DFT results

Task: estimate the DFT-r2SCAN result for the neutral Se vacancy (site 5 of 8) in trigonal ZrSn<sub>4</sub>S<sub>2</sub>Se<sub>8</sub> (P3m1) (45-atom cell, from the pure elements) (remark: doubtful: it includes the strain energy of another functional's geometry).
Answer: energy of formation 1.35 eV

Q: What does r2SCAN+D3(BJ) give for a free-standing 2D crystal of rhombohedral HfZr<sub>3</sub>S<sub>8</sub> (R-3m) (2 layers)?
A: The cleaving energy is 0.33 J/m^2.

Task: estimate the DFT-HSE06 result for the (100) facet of perovskite strontium hafnium sulfide (7.0 Å film).
Answer: computed band gap E<sub>g</sub> 2.99 eV

Task: estimate the HISS result for a free-standing 2D crystal of monoclinic MgMn<sub>2</sub>Cl<sub>6</sub> (C2/m) (2 layers) (remark: not the ground state).
Answer: electron affinity χ 2.74 eV

Q: What does HISS give for a neutral O vacancy in NiTeO2 (R-3m) (32-atom cell)?
A: The total spin magnetic moment of the cell is 1.379 Bohr magnetons and the largest local magnetic moment (spin contribution) is 1.760 Bohr magnetons.

Task: estimate the PET-OMat-S (machine-learned potential) result for the (110) facet of tetragonal Zr<sub>4</sub>TiC<sub>5</sub> (I4/mmm) (4.6 Å film).
Answer: surface energy per unit area 1.54 J/m^2

Task: estimate the revTPSS result for the (010) facet of orthorhombic ZrSSe (Pnma) (7.7 Å film).
Answer: electron affinity χ 4.57 eV

Q: What does DFT-HSE06 give for the (11-20) facet of rhombohedral PtNi<sub>3</sub> (R-3m) (6.5 Å film)?
A: The electronic density of states near the Fermi level (within about 0.2 eV) is 0.246 states/eV per atom, the DOS spin polarization near E<sub>F</sub> is -8.09 % and the largest local magnetic moment (spin contribution) is 1.220 Bohr magnetons.

Task: estimate the DFT-r2SCAN result for a Nb-for-Zr substitution (next to 3 Si and 4 Zn) in monoclinic Zr<sub>2</sub>ZnSi (C2) (1 in 14).
Answer: electronic density of states near the Fermi level (within about 0.4 eV) 0.582 states/eV per atom

Task: estimate the DFT-HSE06 result for a Br-for-F substitution (site 2 of 5) in triclinic BaAgF<sub>5</sub> (P-1) (1 in 20).
Answer: computed widest gap in the density of states around E<sub>F</sub> 4.252 eV and computed energy of the lowest unoccupied state relative to the highest occupied state 2.484 eV

Q: What does TASK give for the neutral As vacancy (site 3 of 3) in tetragonal Ca<sub>2</sub>Pd<sub>3</sub>AuAs<sub>4</sub> (P-4m2) (40-atom cell)?
A: The electronic density of states near the Fermi level (within about 0.4 eV) is 0.382 states/eV per atom.

Task: estimate the BEEF-vdW result for the (001) facet of monoclinic Y<sub>4</sub>CoPd (C2/c) (10.2 Å film).
Answer: electronic density of states near the Fermi level (within about 0.2 eV) 1.164 states/eV per atom

Q: What does r2SCAN+SOC give for the neutral Hf vacancy in cubic MgHfRhGa (F-43m) (32-atom cell, from the pure elements) (remark: doubtful: it includes the strain energy of another functional's geometry)?
A: The energy of formation is 1.43 eV.

Task: estimate the DFT-r2SCAN result for a Sn-for-vanadium substitution in a sheet of PtV<sub>2</sub>S<sub>6</sub> (1 in 6).
Answer: electronic density of states near the Fermi level (within about 0.4 eV) 0.263 states/eV per atom

Task: estimate the DFT-PBEsol result for a neutral Sr-on-Ba antisite in Ba4SrCa3 (P4/mmm) (32-atom cell).
Answer: electronic density of states near the Fermi level (within about 0.4 eV) 1.511 states/eV per atom

Task: estimate the HSE06+D3(BJ) result for In8Se7S (P3m1).
Answer: computed widest gap in the density of states around E<sub>F</sub> 1.182 eV and computed energy of the lowest unoccupied state relative to the highest occupied state 1.182 eV